First-principles data

crystal & symmetry & case & method & mean transverse strain [%] \\
\hline
ordered Mg0.5Zn0.5GeO3 & No. 146 & [0001] axis strained uniaxially by -0.8% & GGA-PBEsol & 0.157 \\
NaBiTi2O6 & R3 & +0.8% uniaxial strain along [0001] & r²SCAN & -0.112 \\
ZrSe2 & P-3m1 & -3% uniaxial strain along [11-20] & PBE+D3(BJ) & 0.487 \\
MgHg2Te3 & No. 119 & [110] axis strained uniaxially by -2.4% & GGA-PBEsol & 1.004 \\
magnesium metastannate & No. 155 & [11-20] axis strained uniaxially by +1.2% & GGA-PBEsol & -0.343 \\
ordered W0.5Mo0.5N & No. 164 & [1-100] axis strained uniaxially by -3% & GGA-PBE & 0.764 \\
NiAs-type PtSn & P63/mmc & -1.5% uniaxial strain along [0001] & r²SCAN & 0.427 \\
hexagonal iron monotelluride & No. 194 & [0001] axis strained uniaxially by -1% & GGA-PBEsol & 0.284 \\
W2MoO9 & No. 164 & [0001] axis strained uniaxially by -0.8% & GGA-PBEsol & 0.297 \\
HfZr2N3 & No. 164 & [11-20] axis strained uniaxially by -1.2% & r²SCAN & 0.354 \\
CrTi4NbN6 & No. 164 & [0001] axis strained uniaxially by +1% & GGA-PBEsol & -0.275 \\
ordered ZnS0.6Se0.4 & No. 160 & [1-100] axis strained uniaxially by +1% & GGA-PBE & -0.283 \\
DyY & No. 187 & [0001] axis strained uniaxially by +0.8% & DFT-LDA & -0.168 \\
Ti2NbMoN4 & No. 156 & [1-100] axis strained uniaxially by -0.5% & GGA-PBE & 0.132 \\
Ca2Sc2CAs2 & No. 187 & [0001] axis strained uniaxially by +1.2% & GGA-PBEsol & -0.392 \\
GeSn5 & No. 156 & [0001] axis strained uniaxially by -3% & GGA-PBEsol & 0.772 \\
YAlO3 & R-3c & +1.5% uniaxial strain along [0001] & GGA-PBEsol & -0.254 \\
ordered InP0.5As0.5 & No. 122 & [001] axis strained uniaxially by +1% & GGA-PBE & -0.347 \\
ordered Mg0.5Zn0.5Si0.5Ge0.5O3 & No. 146 & [0001] axis strained uniaxially by +1% & GGA-PBE & -0.142 \\
FeCo2Si6 & No. 164 & [0001] axis strained uniaxially by -1% & GGA-PBEsol & 0.338 \\
ordered Ta0.5Nb0.5C & No. 174 & [0001] axis strained uniaxially by +0.75% & GGA-PBE & -0.289 \\
RbZn4As3 & P4/mmm & +1.6% uniaxial strain along [110] & GGA-PBEsol & -0.574 \\
NaAg4Sb2 & No. 166 & [1-100] axis strained uniaxially by -1.5% & GGA-PBEsol & 0.750 \\
LuFeO3 & No. 185 & [0001] axis strained uniaxially by -1.6% & GGA-PBE & 0.576 \\